Simulation summary

ordered K0.75Rb0.25TaO3 (space group C2) by PBEsol => density 5.842 g cm⁻³, ⟨d_NN⟩ 2.067 Å, unit-cell parameter a 9.616 Å, length of lattice vector b 8.452 Å, unit cell dimension c 7.858 Å, lattice parameter β (conventional cell) 95.38 deg